Task: estimate the HSE06 on r2SCAN geometries result for the recoil ejection of H from the surface of amorphous SiO2 with 1.4 free OH per nm² (kick along the outward normal to the H atom, which has 1 H-O bond to the surface and is outermost, 1.45 nm² cell at 0 K) (remark: not checked against measurements; a learned potential made the glass).
Answer: unrelaxed removal energy of neutral H (all atoms fixed) 5.39 eV

Task: estimate the DFT (r2SCAN) result for Co at the (21-31) twin boundary in hcp Ru (substituting for Ru 0.9 Å from the boundary plane, one solute atom per 0.93 nm²) (remark: this method missed its lab check).
Answer: dopant or impurity segregation energy, bulk Ru substitutional site as zero (negative if trapped) -0.50 eV

Task: estimate the rev-vdW-DF2 result for the elementary step CH₃CCH* + * → CH₃C* + CH* on Al-terminated Al₃Ti(110).
Answer: TS bond distance of the cleaving C–C bond 2.10 Å, magnitude of the TS imaginary frequency with the slab atoms held fixed 288 cm⁻¹, q_ads(TS), net Bader charge -2.95 e and ΔZPE‡ (forward) -0.06 eV

Q: What does scalar-relativistic r2SCAN give for a free pair of neutral fluorine and lutetium atoms (lowest state identified, atoms colliding head-on, vs. initial relative kinetic energy) (remark: not checked against measurements)?
A: The apsis of the collision at 1000 eV is 0.488 Å and the apsis of the collision at 3000 eV is 0.3341 Å.

Task: estimate the DFT (PBEsol) result for wurtzite AlN with 12.5% In and 12.5% La on the cation sublattice (no applied stress, one SQS realization with cell contents Al₃₆In₆La₆N₄₈, uniformly poled (one domain)) (remark: not checked against measurements).
Answer: elastic constant C11 272 GPa, elastic constant C12 123 GPa, elastic constant C13 104 GPa, elastic constant C33 272 GPa and elastic constant C44 74 GPa

Task: estimate the r2SCAN + Landauer transport result for the Mo/MoO₃/Mo sandwich with bcc (110) leads and ~4 Å of melt-quenched MoO₃ (most stable of 3 small samples, stacking sequence given bottom to top, close-packed rows aligned) (remark: this method missed its lab check on sharp joins of pure metals; a learned potential made the glass; the film has reacted with the leads).
Answer: Sharvin-corrected specific resistance 4.04 fΩ m², average reflection probability R 82.4 % and ballistic Landauer conductance per unit area 0.2040 ×10¹⁵ S/m²

Task: estimate the r2SCAN-D4//ωB97X-D3(BJ) result for the gas-phase dissociation C2F5CH=CH2 → CH2CHCF2 + CF3 (parent molecule: 3,3,4,4,4-pentafluoro-1-butene) (remark: not checked against measurements).
Answer: 0 K bond dissociation energy 3.10 eV

Task: estimate the r2SCAN on r2SCAN+rVV10 geometries result for the reaction Si-C + H2O → Si-OH + H-C of one molecule with one Si-C bond in non-crystalline SiOCN with 11 atom % H (represented by Si₄₀O₄₀N₁₈C₁₀H₁₄) (at a representative 1.86 Å Si–C bond, attacked Si coordinated by 2 O, 1 N and 1 C, leaving C by 2 H and 2 Si at 109°, 110° and 112° to the bond) (remark: not checked against measurements; the glass is a bond-switching model).
Answer: energy of the molecular precursor state relative to the gas-phase molecule plus the empty glass -0.59 eV

Q: What does PBE0-D3(BJ) on r2SCAN+rVV10 geometries give for the reaction Si-F + H2 → Si-H + HF of one molecule with one Si-F bond in amorphous Si₃₆F₈O₆₈ representing fluorosilicate glass (SiOF) with 7 at.% F (for one typical Si–F bond of length 1.59 Å, with Si bound to 1 F and 3 O and the departing F bound to 1 Si) (remark: barely checked against measurements; the glass is a bond-switching model; probably about 0.2 eV too low, to judge by coupled cluster on molecules)?
A: The energy of the transition state with respect to the separated reactants (free molecule and glass) is 2.58 eV and the activation energy Ea from the lowest-energy pre-reaction state at the bond is 2.69 eV.

Q: What does B2GP-PLYP-D3(BJ)//ωB97X-D3(BJ) give for the ScI₂⁺ + OH⁻ channel in the electron-impact ion-pair dissociation of gas-phase ScI₂(OH) (remark: not checked against measurements)?
A: The Eth (thermochemical, 0 K) is 10.71 eV.

Q: What does PBEsol on rescaled r2SCAN geometries give for a free-standing 0.78 nm thick (001) film of moly disilicide (MoSi₂) (I4/mmm, no. 139) (6-atomic-layer slab, Si-terminated on both sides, unrelaxed spacing of 1.29 Å to the subsurface Mo layer, ordered N adlayer of 9.7 atoms/nm² on the top surface) (remark: not checked against measurements)?
A: The adsorption energy per N atom relative to ½ N₂ (negative = bound, no ZPE) is -0.63 eV.

Task: estimate the binary-encounter-Bethe (BEB) theory on Hartree-Fock orbitals with an ωB97M-V threshold result for gaseous ZnCl(OCH2CF3) (name: chloro(2,2,2-trifluoroethoxo)zinc) (remark: not checked against measurements).
Answer: σ_max (total electron-impact ionization) 12.8 Å² and electron ionization (EI) cross-section peak energy 100 eV

Task: estimate the hybrid DFT (HSE06) result for a defect pair of an Al vacancy and a Hf substitutional on Al in α-aluminum(III) oxide (in the lowest-energy configuration along its migration path) (remark: not checked against measurements).
Answer: relaxation volume ΔV_rel of the -2 charge state, Fermi energy at the valence band edge 14.2 Å³ and relaxation volume in charge state -2 with the Fermi level at the conduction band minimum -2.2 Å³

Q: What does transition-state theory on HSE06-D3(BJ)//r2SCAN+rVV10 give for the reaction [C2F3O2]* + MoO2Cl2 → Cl* + [C2F3O2]MoO2Cl at a full inhibitor layer of CF3COOH (bound by CF3COOH + NH2* → C2O2F3* + NH3; 3.4 per nm²), less one molecule per cell, on a-Si₃N₄ with an areal density of 4.3 per nm² for NH₂ and 4.3 per nm² for NH (1.16 nm² supercell, gas pressure 10 Pa) (remark: not checked against measurements; its edge-sharing tetrahedra may be unusually reactive; one patch of a glass that a learned potential made; the slab has a lower form; with estimated vibrations)?
A: The lg(r_net / s⁻¹) per site, competing pathways excluded, T = 250 °C is -10.1, the lg(r_net / s⁻¹) per site, competing pathways excluded, T = 400 °C is -8.0 and the lg(r_net / s⁻¹) per site, competing pathways excluded, T = 550 °C is -6.7.

Q: What does HSE06//r2SCAN+rVV10 give for Si₀.₅Ge₀.₅(100)-(2×1), initially with one Cl on each dimer atom, in which 1.6 Cl per nm² have been swapped for F (lateral cell area of 1.23 nm²) (remark: one random arrangement of the alloy; r2SCAN+rVV10 missed its lab check on level shifts)?
A: The change in the vacuum level from the unmodified surface, with potentials aligned deep in the slab is 0.15 eV.

Task: estimate the PBE0-D3(BJ)//ωB97X-D3(BJ) result for the gas-phase electron-impact dissociative ionization Co(SiCl₃) + e⁻ → SiCl₃⁺ + Co + 2e⁻ (remark: not checked against measurements).
Answer: Eth (thermochemical, 0 K) 10.54 eV

Q: What does r2SCAN+rVV10 give for tetragonal P42/nmc Hf₀.₅Zr₀.₅O₂ with Sr substituting 3.12% of the cation sites and charge-compensating vacancies on 1.56% of the O sites (in-plane lattice fixed to the polar phase's (111) plane at 0% biaxial strain, most stable orientation of this phase, one Zr₁₆Hf₁₅SrO₆₃ special quasirandom structure) (remark: this method missed its lab check)?
A: The one third of the trace of the static dielectric tensor at fixed strain is 56.3, the strain-clamped static relative permittivity normal to the film, c axis at about 55° to the normal is 60.7, the lowest principal static κ at fixed strain is 22.1, the median principal value of the static relative permittivity tensor, constant strain is 63.4 and the highest principal static k value at fixed strain is 83.5.

Q: What does transition-state theory with Eckart tunneling on ωB97M-V//ωB97X-D3(BJ) give for the gas-phase protolysis Ir(MeCp)(chd) + HI → Ir(chd)I + MeCpH (MeCpH: 1-methylcyclopentadiene, chd: 1,3-cyclohexadiene) (remark: this method missed its lab check on rates)?
A: The log10 k_HPL at 100 °C (k in cm³/molecule/s) is -26.1, the log10 k_HPL at 200 °C (k in cm³/molecule/s) is -23.5, the log10 k_HPL at 300 °C (k in cm³/molecule/s) is -21.9 and the log10 k_HPL at 400 °C (k in cm³/molecule/s) is -20.7.

Task: estimate the r2SCAN on r2SCAN+rVV10 geometries result for a Cl atom (in Cl3W; bonded to W, and to 2 Mo of the surface; Cl-W 2.68 Å, Cl-surface Mo 2.60 to 2.68 Å) of the adsorbed product of the step WCl4* → WCl3* + Cl* (earlier: WCl5 dissociates at its bond to Cl) on pristine Mo(110) (adsorbed at an areal density of 0.89/nm²) (remark: the product may have lower forms).
Answer: ground-state q_Bader(Cl) -0.63 e, QTAIM charge of Cl in the presence of the core hole, including the hole's charge -0.09 e and Bader electrons gained by the adsorbate upon core-hole creation (overestimates the charge transfer) 0.68

Task: estimate the r2SCAN+rVV10 on rescaled PBEsol geometries result for the solute Cd on the (100) surface of nickel (Ni) (Fm3̄m, no. 225) (one Cd solute per 7.3 Å of ledge, unreconstructed vicinal (9 1̄ 1) face with ledges along [011] and terraces 11.0 Å across, energy zero taken as Cd embedded mid-terrace in the top layer, replacing one Ni) (remark: not checked against measurements).
Answer: E_site (solute replacing Ni at the step edge) -0.01 eV, site energy of the solute embedded in the lower terrace in place of a top-layer nickel atom at the step foot 0.74 eV, E_site (solute adatom attached to the step, μ_Ni = E_bulk per atom) -0.09 eV and site energy as a terrace adatom (extra Ni atom referenced to the bulk) 0.23 eV

Q: What does r2SCAN+rVV10 give for an unsupported (111) nanosheet comprising 8 cationic layers of m-HfO₂ (P21/c) (each surface carrying 4 added H₂O per 49 Å²) (remark: not checked against measurements; sensitive to the arrangement of H; the k-mesh can miss a band edge)?
A: The electron affinity from the bulk CBM, averaged over both surfaces is 1.76 eV.

Q: What does hybrid DFT (HSE06) give for S adatom on a freestanding 1T-phase HfS₂ monolayer (remark: a charge is only barely stable; such values missed their lab check)?
A: The transition level (0/2-) above Ev is 2.12 eV, the transition level (0/2-) below Ec is 0.06 eV and the CTL (0/-2) w.r.t. vacuum is -4.94 eV.

Q: What does ωB97M-V//ωB97X-D3(BJ) give for gaseous FeO(OH)2⁻ (sextet, anion of: dihydroxooxoiron)?
A: The electronic energy gap (quartet minus sextet) is 0.24 eV.

Q: What does DFT (r2SCAN) give for an In atom (bonded to 5 O; 3.98 Å from the defect) (the higher in shift of 2 such) at an O vacancy holding two H (charge 0; as two H on metals; the missing O was bonded to 3 In; nearest metals In at 2.0 Å, In at 2.4 Å, In at 2.5 Å, In at 2.6 Å and In at 3.1 Å) in amorphous In-Ga-Zn oxide (In:Ga:Zn = 5:1:6) (remark: not checked against measurements; a learned potential made the glass; includes a lasting rearrangement of the glass; with the core hole its sign may differ)?
A: The initial-state ΔBE(In 1s) vs. the In mean in the defect-free film is 0.56 eV and the In 1s binding energy shift in the initial-state approximation, relative to the same atom without the defect is 0.05 eV.